DFT results

At the PBE0-D3(BJ)/SMD//B3LYP-D4 level, Si cluster model SiH(SiH3)2-SiH3 undergoing Si-Si oxidation by aqueous peroxyacetic acid (one-step oxidation pathway at c_etchant = 1 M, model with 3 additional explicit H₂O) (remark: this method missed its lab check) shows a largest free energy barrier at 25 °C measured from the reactants or any preceding minimum of 95.0 kJ mol⁻¹ and a base-10 logarithm of the per-bond Eyring rate in s⁻¹ at 25 °C and an etchant concentration of 1 mol L⁻¹ of -3.8.
At the ωB97M-V/C-PCM//B3LYP-D4 level, the aqueous oxidation of the Si-H bond of Si(SiH3)F2-H (a cluster model of silicon) by peracetic acid (3 further explicit waters, etchant at 1 mol/L, multistep oxidation) (remark: this method missed its lab check) shows a largest free energy barrier at 25 °C measured from the reactants or any preceding minimum of 85.7 kJ mol⁻¹ and a base-10 logarithm of the per-bond Eyring rate in s⁻¹ at 25 °C and an etchant concentration of 1 mol L⁻¹ of -2.2.
According to r2SCAN-D4/SMD//B3LYP-D4, the aqueous cleavage of the Si-O bond of Si(OH)-O at a corner of the cage Si4O6, whose other corners bear H (a cluster model of SiO2) by HF2⁻ (3 extra explicit H2O, [etchant] = 1 M, associative pathway) (remark: this method missed its lab check) has a largest free energy barrier at 25 °C measured from the reactants or any preceding minimum of 26.3 kJ mol⁻¹ and a base-10 logarithm of the per-bond Eyring rate in s⁻¹ at 25 °C and an etchant concentration of 1 mol L⁻¹ of 8.2.
At the DLPNO-CCSD(T)/CBS//B3LYP-D4 plus ωB97M-V/SMD solvation level, the cleavage of the Si–N bond of the silicon nitride cluster model Si(OH)3-NH2 by HCl in aqueous solution (3 extra explicit H2O, preassociated etchant at 1 mol/L, alternative to the lowest path found, direct route, no adduct) (remark: this method missed its lab check; ωB97M-V's Si-N barriers are far below those from measured etch rates) shows a largest free energy barrier at 25 °C measured from the reactants or any preceding minimum of 50.3 kJ mol⁻¹.
According to DLPNO-CCSD(T)/CBS//B3LYP-D4 plus ωB97M-V/SMD solvation, the aqueous cleavage of the Si-Si bond of SiH2(OH)-SiH2SiH3 (a cluster model of silicon) by water (3 further explicit waters, in pure water, direct path with no adduct) (remark: this method missed its lab check) has a largest free energy barrier at 25 °C measured from the reactants or any preceding minimum of 105.9 kJ mol⁻¹ and a log10 of the reaction rate per bond in 1/s from the Eyring equation for pure water at 25 °C of -5.8.
At the ωB97M-V/SMD//B3LYP-D4 level, aqueous Si-N acid hydrolysis of Si(NHSiH3)F2-NHSiH3 (SiN cluster model) with H3O⁺ (plus 3 explicit H2O, etchant conc. 1 M, proceeding associatively on a path other than the lowest found) (remark: this method missed its lab check; ωB97M-V's Si-N barriers are far below those from measured etch rates) shows a largest free energy barrier at 25 °C measured from the reactants or any preceding minimum of 59.0 kJ mol⁻¹.
According to PBE0-D3(BJ)/SMD//B3LYP-D4, acid hydrolysis of the Si–C bond in the low-k organosilicate cluster model SiF3-CH3 by aqueous H3O⁺ (6 extra explicit H2O, [etchant] = 1 M, associative pathway) (remark: this method missed its lab check; probably too high, as the hydronium must stay beside the bond) has a largest free energy barrier at 25 °C measured from the reactants or any preceding minimum of 153.1 kJ mol⁻¹ and a base-10 logarithm of the per-bond Eyring rate in s⁻¹ at 25 °C and an etchant concentration of 1 mol L⁻¹ of -14.0.
At the r2SCAN-D4/SMD//B3LYP-D4 level, the aqueous cleavage of the Ga-As bond of GaCl2(H2O)-AsH2 (a cluster model of GaAs) by H3PO4 (3 further explicit waters, etchant at 1 mol/L, a path on which the metal first binds the new group) (remark: this method missed its lab check; the metal has fewer neighbors than in many solids, so may react far more easily than its film; the metal may hold too few waters; ωB97M-V's barriers on metals are below measured ones) shows a largest free energy barrier at 25 °C measured from the reactants or any preceding minimum of 48.8 kJ mol⁻¹ and a base-10 logarithm of the per-bond Eyring rate in s⁻¹ at 25 °C and an etchant concentration of 1 mol L⁻¹ of 4.2.